| Crystal | Space group | System | Functional | Remark | Result | experiment |
|---|---|---|---|---|---|---|
| TaNi3 | Pmmn | -3.6% uniaxial strain along [001], other dimensions held | PET-OMat-S (machine-learned potential) | - | energy relative to the unstrained cell 18.82 meV/atom; uniaxial stress, positive in tension -14.29 GPa | - |
| diamond cubic Si | Fd-3m | - | GW (G₀W₀@PBE) | - | computed band gap 1.15 eV | band gap 1.1 eV (bulk) |
| HfSnS4 | P-3m1 | +1.6% uniaxial strain along [11-20] | HSE06@PBE | - | computed band gap 1.88 eV | - |
| MnFeC2O6 | R-3 | +1.5% biaxial strain in the (0001) plane | PET-OMat-S (machine-learned potential) | - | volume 10.6 Å³/atom | - |
| TiNbCu2 | Pmm2 | - | PBE | - | density of states within about 0.2 eV of the Fermi level 0.737 states/eV per atom; mean Fermi velocity 3.759 10⁵ m/s | - |
| Ga2AlAs3 | Imm2 | +4.5% biaxial strain in the (001) plane, other dimensions held | HSE06@PBE | - | computed smallest direct gap 0.717 eV | - |
| Nb3Ta3Al2 | R32 | - | PET-OMAD-S (machine-learned potential) | without LO-TO splitting | highest zone-center phonon 282 cm-1 | - |
| SnSi5C3Ge3 | P3m1 | +1% uniaxial strain along [0001], other dimensions held | GFN1-xTB (tight binding) | - | density of states within about 0.4 eV of the Fermi level 0.107 states/eV per atom; energy relative to the unstrained cell 1.189 meV/atom; uniaxial stress, positive in tension 2.146 GPa | - |
| ordered W0.5Mo0.5S2 | P-6m2 | +2% uniaxial strain along [11-20] | rev-vdW-DF2 | - | volume 18.1 Å³/atom | - |
| Nb2SSe3 | - | sheet | PBEsol | - | density of states within about 0.2 eV of the Fermi level 0.851 states/eV per atom; mean in-plane Young's modulus of the sheet 86.20 N/m | - |
| CdSe | - | sheet | r2SCAN+rVV10 | - | electron affinity 4.55 eV | - |
| Ga3AlAs3Sb | P3m1 | - | PET-OMat-S (machine-learned potential) | - | volume 25.4 Å³/atom | - |
| SnCl4 | P2/c | - | PET-OMAD-S+D3(BJ) (machine-learned potential) | - | volume 25.1 Å³/atom | - |
| Hf2ZrTiSi4 | Pm | - | r²SCAN | - | density of states within about 0.2 eV of the Fermi level 0.234 states/eV per atom | - |
| Li2InCl5 | I4/m | - | PBE | doubtful | hole mass (harmonic mean over directions) 3.775 m_e | - |
| Ca2RuO4 | Cmce | -1% biaxial strain in the (001) plane | PBEsol | - | magnetic moment 0.17 μB/atom | - |